1. the reaction CH2CH2CO* + O* → CHCH2CO* + OH* on Ir(100): harmonic transition-state theory on rev-vdW-DF2 (remark: this method missed its lab check on barriers) log10 of the forward rate coefficient in s⁻¹ per surface site at 200 °C, for unit coverages of the reactants 4.1, log10 of the forward rate coefficient in s⁻¹ per surface site at 300 °C, for unit coverages of the reactants 5.6, log10 of the forward rate coefficient in s⁻¹ per surface site at 400 °C, for unit coverages of the reactants 6.7, 300 °C reverse rate constant per site at unit coverages, log10(k/s⁻¹) 2.5
2. hexagonal La₂O₃ [#164], Mn_La defect, charge +1, spin 3/2, about Cs symmetry, nucleus: O with 1 Mn at 1.76 Å and 3 La at 2.41 to 2.44 Å, 1.76 Å from the atom with the most spin: PBEsol on HSE06 geometries (remark: this charge is never the stable one) Fermi contact hyperfine coupling a_iso of ¹⁷O -0.94 MHz, A_dip(¹⁷O) (A∥ = A_iso + 2A_dip) 5.54 MHz, ¹⁷O CQ -5.32 MHz, ∫(ρ↑ − ρ↓) dV over the atom's Voronoi cell 0.071 electrons
3. Ga/La co-doped zinc-blende AlN (12.5% Ga and 12.5% La, as fractions of cation sites), fully relaxed Al₃₆Ga₆La₆N₄₈ supercell, one special quasi-random structure: r²SCAN+rVV10 effective coordination number of nitrogen 3.6, average bond length lav of N 1.921 Å
4. regular near-interface Si–Si bond in SiO₂/Si(001) model 3, 1.6 Å into the Si from interface 1, total charge 0, reaction: Si-Si + H2S → Si-SH + H-Si: r²SCAN+rVV10 (remark: one path at one site in one model; an end point may not be fully relaxed; the products have a lower arrangement; not checked against measurements) energy of the final state with respect to the neutral site plus free H₂S 1.48 eV
5. substrate-free film of 10 cation planes cut parallel to (110) from a halite-type ZnO crystal (Fm-3m), 2×2 slab model with a 51 Å² cross section, 3 HF added to each of its two faces: r²SCAN+rVV10 (remark: not checked against measurements) ⟨q_Bader⟩ of cations in cation layer 1 (surface layer = 1, average of both faces) 1.34 e, ⟨q_Bader⟩ of cations in cation layer 2 (surface layer = 1, average of both faces) 1.34 e, ⟨q_Bader⟩ of cations in cation layer 3 (surface layer = 1, average of both faces) 1.32 e, ⟨q_Bader⟩ of cations in cation layer 4 (surface layer = 1, average of both faces) 1.32 e, ⟨q_Bader⟩ of cations in cation layer 5 (surface layer = 1, average of both faces) 1.32 e
6. bixbyite In₂O₃, As_O defect, M_tot = 0 μ_B at q = +5, M_tot = 1 μ_B at q = +4, metastable state at q = +5: HISS (remark: it has rearranged away from the named sites; one charge is never the lowest (negative U); an unsure charge correction; one vibration describes it poorly; from an extrapolated curve; such barriers missed their lab check, and real ones can be far lower) electron capture barrier Eb (classical, CCD, initial charge state q = +5) 0.53 eV, Marcus barrier height for electron trapping at the defect with charge +5 0.11 eV
7. an O vacancy near the interface of amorphous SiO2 on β-Ga2O3(010), 3.1 Å into the amorphous SiO2 from interface 1, at a site bonded to 2 Si: r²SCAN (remark: one site in one model; a metastable level in HSE06; a nearby site is lower; a lower state of another sort isn't counted; the same calculation in HSE06 missed its lab check) (+2/+1) defect level above EV of β-Ga₂O₃ 2.04 eV, (+1/0) defect level above EV of β-Ga₂O₃ 0.38 eV
8. octafluorocyclobutane adsorbed on α-cristobalite SiO2(101) with 4.9 F per nm², adsorbed without dissociation, 0.61/nm²: r²SCAN+rVV10 shortest nonbonded distance from F of the adsorbed species to Si of the substrate surface 3.27 Å, largest adsorption-induced change in C-F bond length 0.016 Å
9. bare Ti(0001) surface, etch step CH3Cl(g) → CH3 (on 3 Ti) + Cl (on 3 Ti) (CH3Cl breaking its C-Cl bond), surface area of 1.19 nm² per cell: r²SCAN+rVV10 (remark: not checked against measurements; r2SCAN+rVV10's magnetism here may be an artefact) pre-reaction adsorption energy, negative for a bound state -0.53 eV, ΔE_rxn (separated reactants → product) -4.41 eV
10. α-Al2O3 [R-3c], Ge on Al's site next to Y on Al's site, charge +1, atom: O with 2 Al at 1.86 to 1.91 Å, 1 Ge at 1.94 Å and 1 Y at 2.35 Å, 1.9 Å from the defect: PBEsol ΔSCF on r²SCAN geometries (remark: such values missed their lab check) O 1s core-electron binding energy shift (ΔCEBE) relative to the pristine lattice 0.36 eV
11. SiBCN glass (H atomic fraction 8%, model stoichiometry Si₂₈B₂₄N₅₄C₈H₁₀), reaction Si-C + CH3OH → Si-OCH3 + H-C of one molecule with one Si-C bond, single site chosen for a low-energy transition state: bond length 1.93 Å, Si under attack with 3 N and 1 C neighbors, departing C with 2 B and 2 Si neighbors and angles to the bond of 95°, 112° and 129°: r²SCAN+rVV10 (remark: the glass is a bond-switching model; this glass's gap and easiest reactions may be those of defects) ZPVE contribution to the reactant-complex energy (w.r.t. the infinitely separated molecule and glass) 0.11 eV, zero-point correction to ETS, with the free gas and the empty glass as reference 0.07 eV
12. gaseous CoCp(CO)(NMe3), name: carbonyl(cyclopentadienyl)(trimethylamine)cobalt: ωB97M-V//ωB97X-D3(BJ) (remark: not checked against measurements; a ground state's spin is unsure) ionization energy without geometry relaxation 6.13 eV, adiabatic IP 5.66 eV
13. amorphous InGaZnO4 with 6.9 OH per nm², band of the Ga-O stretch of OH bonded to Ga (the higher in wavenumber of 2 such; one mode per cell) at the reacting site before the step O-H* + Si(OEt)4 → O-Si(OEt)3* + EtOH, 1.2 nm² cell: r²SCAN+rVV10 (remark: one small patch, and a learned potential made the glass) average bond length for the stretching mode 1.789 Å, Cartesian harmonic force constant k coupling the two atoms along their bond 19.8 eV/Å²
14. β-Si₃N₄ [#176], Ti_Si–B_Si complex, lowest-energy structure taken separately for each charge: HSE (remark: the pair may not be bound; the supercell may bias an open shell's anisotropy; not checked against measurements) (-1/-2) charge transition level above the VBM at -1.5% hydrostatic volume change 4.157 eV, (-1/-2) charge transition level above the VBM at +1.5% hydrostatic volume change 4.003 eV, ε(-1/-2) − E_VBM at -2% biaxial (001) strain 4.180 eV, ε(-1/-2) − E_VBM at +2% biaxial (001) strain 3.951 eV, CTL (-1/-2) from the valence band edge at -1% strain, [100] uniaxial loading, most favourable orientation 4.078 eV, CTL (-1/-2) from the valence band edge at +1% strain, [100] uniaxial loading, most favourable orientation 4.049 eV
15. Cu [Fm-3m], randomly placed Ag atoms on Cu sites, 5.8 per 100 lattice sites: GGA-PBEsol root-mean-square displacement of atoms from their ideal lattice positions 0.06 Å, largest principal strain against the perfect crystal at equal volume, in any cell, uncertain by up to 2 points 1.9 %
16. Ni2Si [Pnma], dissolved Mn, rich limits set by the pure elements or spontaneous vacancies, ignoring other compounds: r²SCAN (remark: not checked against measurements) equilibrium activation energy for diffusion by the interstitial mechanism, relative to its most stable site (Ni-rich limit) 4.89 eV, equilibrium activation energy for diffusion by the interstitial mechanism, relative to its most stable site (Si-rich limit) 4.67 eV